Simulation summary

Q: What does DD-PBE0 on HSE06 geometries give for a F–Y defect pair (F_O–Y_Hf) in monoclinic HfO2 [P21/c] (charge +1, spin 1/2, on the O site with 3 Hf at a mean 2.08 Å, about C1 symmetry, nucleus: Hf with 7 O at 2.06 to 2.18 Å, 2.13 Å from the atom with the most spin)?
A: The Voronoi atomic spin population ρ is -0.019 electrons.

Q: What does HSE give for a Hf–O defect pair (Hf_Al–O_i) in corundum (Al2O3) (charge +2, spin 1/2, about C1 symmetry, nucleus: O with 3 Al at 1.86 to 2.01 Å and 1 Hf at 1.99 Å, 2.37 Å from the atom with the most spin)?
A: The a_iso(¹⁷O) is -3.32 MHz, the electron–nuclear dipolar coupling constant T for ¹⁷O (A∥ = A_iso + 2T) is -5.31 MHz, the ¹⁷O quadrupole coupling constant is 2.40 MHz, the asymmetry parameter of the electric-field-gradient (EFG) tensor is 0.88, the Voronoi atomic spin population ρ is 0.026 electrons and the PAW-sphere s spin population of the atom is 0.001 electrons.

Q: What does HISS give for a Li–N defect pair (Li_Zn–N_O) in InGaZnO4 [P2/m] (cation-ordered model, O sublattice site surrounded by 2 Ga + 2 Zn at 1.99 Å on average, spin moment 1 μB at charge +3 and 2 μB at charge +2, higher-energy local minimum at charge +2) (remark: one charge is never the lowest (negative U); from an extrapolated curve; such values missed their lab check)?
A: The lattice relaxation energy in charge state +2, starting from the relaxed structure of charge state +3 is 1.47 eV and the Huang–Rhys factor S for relaxation in charge state +2 from the geometry of charge state +3 is 48.

Task: estimate the rev-vdW-DF2 result for RuCp2 adsorbed on Ru(10-15) precovered with 8.9 CO per nm² (1.69 nm² cell) (remark: this method missed its lab check on clean surfaces; an adsorbate's ring lies on the surface, and has nearly left its metal; an adsorbed state may be short-lived).
Answer: weakening of adsorption relative to the clean surface (positive if weaker) 1.57 eV

Task: estimate the harmonic transition-state theory on RPBE//rev-vdW-DF2 result for decomposition of adsorbed Mo(C6H6)2 to adsorbed Mo(C6H6) and adsorbed C6H6 on Mo(321) with 10.8 preadsorbed O atoms per nm² (cell cross-section 1.67 nm^2) (remark: includes a transfer of charge that depends on the cell, and is probably overstated; an adsorbed state may be short-lived; it may split as it lands; the barrier may be far too high, as the top wasn't joined to the reactant; no saddle, as the path falls straight to the products; may be too fast, as any rise to the separated fragments isn't counted).
Answer: log10 k_f(200 °C) in s⁻¹ -23.1, log10 k_f(300 °C) in s⁻¹ -16.8 and log10 k_f(400 °C) in s⁻¹ -12.4

Task: estimate the r²SCAN result for HfO2:Sc,P (3.12 and 3.12 cat%, respectively) in the monoclinic P21/c phase (σ = 0, single SQS configuration, Hf30ScPO64) (remark: not checked against measurements).
Answer: relative energy with respect to the ferroelectric Pca2_1 phase -61.3 meV per formula unit

Task: estimate the HSE result for a substitutional C impurity at the O site in hexagonal La2O3 [P-3m1] (spin magnetic moments of 1 and 0 μB in charge states -1 and -2, respectively) (remark: the host also self-traps holes; such values missed their lab check).
Answer: PL band width W(0 K) for hole capture by the -2 state 0.41 eV

Task: estimate the r2SCAN+rVV10//rev-vdW-DF2 result for Al(hfac) adsorbed on Al/Cu-terminated η2-CuAl(001) (axes b < c < a) (hfac: hexafluoroacetylacetonate) (remark: the same calculation in rev-vdW-DF2 missed its lab check).
Answer: formation energy with Al(s), H2O(g), CH4(g), HF(g) and H2(g) as reference species 7.16 eV

Task: estimate the RPBE//r2SCAN+rVV10 result for the reaction Y* + F* + CH3OH(g) → Y(OCH3)* + HF(g) at a top Y atom (originally bonded to 3 O and 3 F) on surface-fluorinated bixbyite Y2O3(111) (F coverage: 3.1 atoms/nm²) (1.94 nm^2 surface supercell) (remark: not checked against measurements).
Answer: reaction energy of ligand uptake 0.74 eV

Q: What does binary-encounter-Bethe (BEB) theory on G0W0 levels//ωB97X-D3(BJ) give for gaseous SnS (name: tin monosulfide) (remark: not checked against measurements)?
A: The Maxwellian electron-impact ionization rate coefficient at T_e = 2 eV is 6.9e-16 m³/s, the Maxwellian electron-impact ionization rate coefficient at T_e = 3 eV is 4.5e-15 m³/s, the Maxwellian electron-impact ionization rate coefficient at T_e = 5 eV is 2.3e-14 m³/s and the Maxwellian electron-impact ionization rate coefficient at T_e = 10 eV is 9e-14 m³/s.

Task: estimate the RPBE//rev-vdW-DF2 result for Pt(CH2CHCH2)2 adsorbed on Si-terminated PtSi(011) (axes b < a < c) precovered with 17.7 Pt per nm² (cell cross-section 1.58 nm^2) (remark: the same calculation in rev-vdW-DF2 missed its lab check on clean surfaces; the surface itself rearranges).
Answer: energy of adsorption (negative = exothermic) -1.51 eV

Q: What does HSE give for a substitutional Pt impurity at the Al site in ordered Ga0.75Al0.25P [P-43m] (atomically ordered alloy, each species in equilibrium with its pure elemental phase) (remark: a hybrid suits this metal reservoir poorly; not checked against measurements)?
A: The charge-state +1 formation energy (E_F at the VB maximum) is 1.66 eV, the charge-state -2 formation energy (E_F at the VB maximum) is 5.00 eV and the charge-state -3 formation energy (E_F at the VB maximum) is 7.21 eV.